As2Te3 (C2/m)
functional: N12-SX
remark: doubtful: a label or description may not fit the structure that was computed
calculated Eg: 0.5 eV
measured: As2Te3 (monoclinic, C2/m): band gap 1.0 eV (0 K)